Simulation summary

Compound, Space group, Case, Theory, Remark, Result
ZrVAt6, P-31m, "neutral interstitial zirconium (Zr(i)), cell size N_atoms = 24", r²SCAN+rVV10, -, total spin magnetic moment of the cell 9 Bohr magnetons; largest atomic spin magnetic moment 2.556 Bohr magnetons
Ru4RhAl5, P4/mmm, "(101) face, d_slab = 8.7 Å", DFT-PBEsol, -, surface energy γ 2.86 J/m²
MgLa2Y, P4mm, -, DFT-r2SCAN, -, lattice parameter a 3.779 Å; c-axis lattice parameter 9.185 Å
ordered CuAlSe1.5Te0.5, C2, -, DFT-HSE06, -, calculated maximum bandgap in the neighbourhood of the Fermi energy 2.123 eV; calculated gap between the highest occupied and lowest unoccupied levels 2.123 eV
CaMgYZn, F-43m, "aluminum atom occupying a zinc lattice site (AlZn), 1 out of 8", OFR2, doubtful: it includes the strain energy of another functional's geometry, substitution energy -0.36 eV
Rh5In7, I4mm, "neutral Rh vacancy (10-fold site), 36-atom cell, Rh-rich", OFR2, doubtful: it includes the strain energy of another functional's geometry, energy of formation 0.99 eV
Ag2GeO3 (silver metagermanate), Cmc2_1, "(100) face, d_slab = 14.5 Å", MS-PBEl, doubtful: it includes the strain energy of another functional's geometry, surface energy γ 0.10 J/m²
ordered Mg0.8Zn0.2Se, R3m, "(11-20) face, d_slab = 4.1 Å", DFT (LDA), doubtful: it includes the strain energy of another functional's geometry, surface energy γ 0.52 J/m²
Sc4AsS4, I4/m, "Ga substituting for As, 1 in 4", DFT-r2SCAN, -, lattice parameter a 8.375 Å; c-axis lattice parameter 5.197 Å; mean dopant–neighbour distance over the 4 closest atoms 2.730 Å; change in average atomic volume 0.053 %
CsZnAs, C2/m, "(010) surface, 8.3 Å film", LDA+U, -, CBM depth below vacuum 1.89 eV
Sc3AgIn2, P-3m1, "(10-10) face, d_slab = 4.3 Å", HSEsol, -, calculated E_g 0.00 eV
CrPt5, P4/mmm, "(110) surface, 7.7 Å film", DFT-HSE06, doubtful, work function 5.31 eV